Calculated properties

At the DFT-PBE level, Al6PN2As3 (P31m) shows a compression modulus of 91 GPa.

According to SevenNet-l3i5 (machine-learned potential), the orthorhombic FeCoTe2 (100) surface (Imm2) (9.8 Å thick) has a surface formation energy of 0.48 J/m2.

According to PBE+D3(BJ), the rhombohedral CuGaSTe (11-20) surface (R3m) (6.0 Å thick) (remark: doubtful: it includes the strain energy of another functional's geometry) has a surface formation energy of 0.51 J/m2.

At the DFT-PBEsol level, the tetragonal ordered Ca2Si0.5Ge0.5 (101) surface (P4/mmm) (8.2 Å thick) shows a surface formation energy of 0.54 J/m2.

At the DFT (LDA) level, the (001) surface of monoclinic PdAs2 (palladium diarsenide) (C2/c) (13.3 Å thick) shows a surface formation energy of 1.45 J/m2.

According to DFT (LDA), a sheet of W3S4Se2 (Cm) (1 layer) (remark: doubtful) has an electron affinity (EA) of 3.71 eV.

At the PET-OMat-S (machine-learned potential) level, trigonal LiInTe2 (lithium indium telluride) (P3m1) shows a compression modulus of 21 GPa.

According to DFT-PBE, a neutral Ga-on-P antisite defect (Ga(P)) in monoclinic Ga2Al2N2AsP (P2) (supercell of 32 atoms) has a density of states within about 0.4 eV of the Fermi energy of 0.149 states/eV per atom.

According to r2SCAN+rVV10, the trigonal MgZn2Te3 (11-20) surface (P3m1) (6.7 Å thick) has an ionization potential of 5.60 eV.

According to AM05, the rhombohedral CoNi (10-10) surface (R-3m) (5.6 Å thick) has a density of states within about 0.2 eV of the Fermi energy of 1.425 states/eV per atom, a near-E_F spin polarization of -78.02 % and a maximum local spin moment of 1.853 Bohr magnetons.

According to DFT-PBEsol, the (10-10) surface of hexagonal SiC (silicon carbide) (P63/mmc) (4.9 Å thick) has a surface formation energy of 2.89 J/m2. In the lab, SiC (hexagonal, P63mc) shows a mean surface energy of 3 J/m².

According to DFT-PBE, a neutral Ge vacancy defect (v(Ge)) in zinc metagermanate ilmenite (pure-element reservoirs, 40-atom supercell) (remark: doubtful: it includes the strain energy of another functional's geometry) has an E_form of 9.75 eV.

At the DFT (LDA) level, a Br dopant on a Te site (Br(Te)) (site 3 of 3) in trigonal ordered MoSSe0.25Te0.75 (P3m1) (on 1 of 9 sublattice sites) (remark: doubtful: it includes the strain energy of another functional's geometry) shows a substitution energy E_sub of -0.01 eV.

At the DFT-r2SCAN level, O substituting for F in MgF2 (P3121) (5.56% O) shows a lattice constant a of 5.871 angstrom, a c-axis lattice parameter of 6.516 angstrom, a mean distance between the dopant and its 2 nearest neighbours of 1.954 angstrom and a lattice volume change on a per-atom basis of 1.140 %.

At the HSE06@PBE level, a sheet of 2H-tin(IV) sulfide (2 layers thick) shows a calculated E_gap of 2.31 eV. In the lab, SnS2 (P-3m1) shows a band gap of 2.27 eV (monolayer).

At the PW91 level, the L21 TiCo2Mn (110) surface (4.1 Å thick) (remark: doubtful) shows a magnetic moment per atom of 1.02 μ_B/atom.